First-principles data

r²SCAN+rVV10 predicts that amorphous Al₂O₃-SiO₂-P₂O₅-TiO₂ (molar ratio 28.6:35.7:14.3:21.4) (remark: a learned potential made the glass) has a mass density of 2.672 g/cm³, a tensile modulus of 83.0 GPa, a mean cation coordination number of 4.26, an average bond length d_avg of 1.711 angstrom and a formation energy of -2.97 eV atom⁻¹.